Simulation summary

[HSE06 on r²SCAN geometries] glassy InGaZnO4, In atom (bonded to 6 O; to 5 O without the defect; 2.14 Å from the defect) at an O vacancy (charge +2; the missing O was bonded to 3 In and 1 Ga; nearest metals In at 2.1 Å, Ga at 2.3 Å, In at 2.5 Å, In at 3.0 Å and Ga at 3.3 Å) (remark: such values missed their lab check, which had only other elements; a learned potential made the glass; includes a lasting rearrangement of the glass): quadrupole coupling C_Q of ¹¹⁵In = -276 MHz